Computed values

With r2SCAN, we obtain for Mg$_{4}$P$_{6}$N$_{12}$Se (I$\bar{4}$3m, cubic) (remark: signs depend on the cell's orientation) a piezoelectric charge constant (d$_{14}$) of 3.3 pC/N. Calculations on Zn$_{3}$InGaO$_{6}$ (R3m, rhombohedral) with r2SCAN (remark: signs depend on the cell's orientation) yield a piezoelectric charge constant (d$_{15}$) of -2.3 pC/N, a piezoelectric charge constant (d$_{22}$) of 1.0 pC/N, a piezoelectric charge constant (d$_{31}$) of -0.8 pC/N and a piezoelectric charge constant (d$_{33}$) of 2.1 pC/N. With r2SCAN+U and HSE06, we obtain for YWO$_{4}$ (C2, monoclinic) (remark: signs depend on the cell's orientation) a piezoelectric charge constant (d$_{14}$) of -13.2 pC/N, a piezoelectric charge constant (d$_{16}$) of 6.0 pC/N, a piezoelectric charge constant (d$_{21}$) of 2.9 pC/N, a piezoelectric charge constant (d$_{22}$) of 0.9 pC/N, a piezoelectric charge constant (d$_{23}$) of -2.0 pC/N and a piezoelectric charge constant (d$_{25}$) of 0.3 pC/N.